Computed values

Formula; Space group; Case; Method; Remark; Result
(010)-oriented Bi2Sr2O2Te3 surface; C2/m; 6.4 Å film; HSE06; -; WF 4.10 eV
La2IrAu3Al4 intermetallic; C222; Ga-on-Au substitution (Ga_{Au}) (4-fold site), 1 in 9; PBEsol; doubtful: the average over energy may be far from the value at the Fermi level itself, and can even change the other way; average DOS within approximately ±0.4 eV of the Fermi level 0.567 states/eV per atom
MnFe4Co intermetallic; P3m1; neutral Mn-on-Co antisite defect (Mn_{Co}), 54-atom cell; r2SCAN; -; average DOS within approximately ±0.4 eV of the Fermi level 1.262 states/eV per atom
In2TeSe; P-3m1; two-dimensional crystal, 1 layer; PBEsol+D3(BJ); -; theoretical minimum direct energy gap 1.132 eV
In2GaPAs2; P1; neutral Ga-on-In antisite (site 2 of 3), 36-atom cell, from the pure elements; HSE06; doubtful: it includes the strain energy of another functional's geometry; E_f -0.11 eV
NaPoSe2; I41/amd; (101) surface, 5.3 Å film; r2SCAN+D3(BJ)+SOC; doubtful; WF 4.61 eV
La2PdNiCu intermetallic; P2_1/m; -; HSE06; -; theoretical bandgap energy 0.00 eV
Cs2FeF6 (cesium iron fluoride); P-3m1; (11-20)-oriented surface, 6.1 Å film; r2SCAN; -; VBM depth below vacuum 5.95 eV
(11-20)-oriented CdMgSTe surface; R3m; 10.8 Å film; r2SCAN; -; theoretical minimum direct energy gap 1.887 eV
BiSb2Te4; R-3m; neutral Bi vacancy defect (Vac_{Bi}), 28-atom cell; HSE06+D3(BJ); -; average DOS within approximately ±0.4 eV of the Fermi level 0.206 states/eV per atom
Ni7PdSe8 (nickel palladium selenide); P-3m1; -; vdW-DF-cx; -; average DOS within approximately ±0.4 eV of the Fermi level 0.726 states/eV per atom
MnFe intermetallic; P-6m2; -; PET-OMat-S (machine-learned potential); -; formation energy per atom 0.00 eV per atom